Computed values

- CsRbSiTe3 [C2/m], B on Si's site: derived from HSE06, and from the study of a defect (r2SCAN+rVV10, against HSE06's band edges) distance of the dopant's acceptor level from the nearer band edge 0.79 eV
- rhombohedral NaSc(CO₃)₂ [R3̄], substitutional B on the C site (B_C): derived from HSE06, and from the study of a defect (r2SCAN, against HSE06's band edges, with one trapped carrier's self-interaction removed) distance of the dopant's acceptor level from the nearer band edge 1.97 eV
- KNaCuNbOTe$_3$ [No. 14], antimony incorporated on the tellurium sublattice: derived from HSE06, and from the study of a defect (r2SCAN, against HSE06's band edges, with one trapped carrier's self-interaction removed) distance of the dopant's acceptor level from the nearer band edge 0.74 eV
- Be$_3$Rh$_2$I$_{12}$ [No. 177], lithium incorporated on the beryllium sublattice: derived from HSE06, and from the study of a defect (r2SCAN+rVV10, against HSE06's band edges, with one trapped carrier's self-interaction removed) distance of the dopant's acceptor level from the nearer band edge 1.12 eV
- MgBeHfS4 [Pnma], Li on Be's site: derived from HSE06, and from the study of a defect (r2SCAN, against HSE06's band edges) distance of the dopant's acceptor level from the nearer band edge 0.44 eV
- CaGaSiN3 [Cc], B on Si's site: derived from HSE06, and from the study of a defect (r2SCAN, against HSE06's band edges) distance of the dopant's acceptor level from the nearer band edge 1.23 eV
- BePtBr6 [P-1], Li on Be's site: derived from HSE06, and from the study of a defect (r2SCAN+rVV10, against HSE06's band edges, with one trapped carrier's self-interaction removed) distance of the dopant's acceptor level from the nearer band edge 0.80 eV
- Ruddlesden-Popper Sr2TiO4 [I4/mmm], Na on Sr's site: derived from HSE06, and from the study of a defect (r2SCAN, against HSE06's band edges) distance of the dopant's acceptor level from the nearer band edge 0.82 eV
- CsAsSe$_2$ [No. 15], germanium incorporated on the arsenic sublattice: derived from HSE06, and from the study of a defect (r2SCAN, against HSE06's band edges, with one trapped carrier's self-interaction removed) distance of the dopant's acceptor level from the nearer band edge 1.16 eV
- K$_5$AgO$_2$S [No. 123], nitrogen incorporated on the oxygen sublattice: derived from HSE06, and from the study of a defect (r2SCAN+rVV10, against HSE06's band edges) distance of the dopant's acceptor level from the nearer band edge 0.63 eV
- AgZn3GaS5 [P1], Li on Zn's site: derived from HSE06, and from the study of a defect (r2SCAN, against HSE06's band edges, with one trapped carrier's self-interaction removed) distance of the dopant's acceptor level from the nearer band edge 0.36 eV
- BeZrI6 [Cm], Li on Be's site: derived from HSE06, and from the study of a defect (r2SCAN+rVV10, against HSE06's band edges, with one trapped carrier's self-interaction removed) distance of the dopant's acceptor level from the nearer band edge 0.65 eV
- Dy$_{15}$H$_4$O$_{15}$F$_{11}$ [No. 8], calcium incorporated on the dysprosium sublattice: derived from HSE06, and from the study of a defect (r2SCAN, against HSE06's band edges) (remark: 4f levels left out) distance of the dopant's acceptor level from the nearer band edge 2.44 eV
- Ba$_3$W$_2$O$_9$ [No. 167], potassium incorporated on the barium sublattice: derived from HSE06, and from the study of a defect (r2SCAN, against HSE06's band edges, with one trapped carrier's self-interaction removed) distance of the dopant's acceptor level from the nearer band edge 1.23 eV